Calculations on Mo(CO)6 adsorbed on a full inhibitor layer of butanoic acid (bound by nPrCOOH + OH* → C4H7O2* + H2O; 3.4 per nm²) on amorphous SiO2 with 4.1 OH per nm² (1.45 nm² cell) with optB88-vdW//r2SCAN+rVV10 (remark: not checked against measurements; one patch of a glass that a learned potential made; the slab has a lower form) yield an adsorption energy for molecular (undissociated) adsorption, negative if favorable of -0.74 eV.

Calculations on (cyclopentadienyl)tris(dimethylamido)hafnium adsorbed on a full inhibitor layer of CF3COOH (bound by CF3COOH + NH2* → C2O2F3* + NH3; 3.4 per nm²), less one molecule per cell, on amorphous Si3N4 with 4.3 NH2 and 4.3 NH per nm² (1.16 nm² cell) with HSE06-D3(BJ)//r2SCAN+rVV10 (remark: not checked against measurements; one patch of a glass that a learned potential made; the slab has a lower form) yield an adsorption energy for molecular (undissociated) adsorption, negative if favorable of -0.94 eV.

With r2SCAN+rVV10, we obtain for trichloro(cyclopentadienyl)hafnium adsorbed on a full inhibitor layer of acetic acid (bound by AcOH → C2H3O2* + ½ H2; 7.4 per nm²), less one molecule per cell, on clean W(110) surface (cell footprint 1.48 nm²) (remark: not checked against measurements; a better pose may have been missed) an adsorption energy for molecular (undissociated) adsorption, negative if favorable of -0.42 eV.

Calculations on H2 adsorbed on a full inhibitor layer of (dimethylamino)trimethylsilane (bound by SiMe3(NMe2) → SiC5H14N* + ½ H2; 1.9 per nm²) on clean Ru(0001) surface (cell footprint 1.57 nm²) with optB88-vdW//r2SCAN+rVV10 (remark: r2SCAN+rVV10 missed its lab check on layers' densities and losses; includes a rearrangement of the surface; the adsorbed molecule has a nearly broken bond) yield an adsorption energy for molecular (undissociated) adsorption, negative if favorable of -0.16 eV.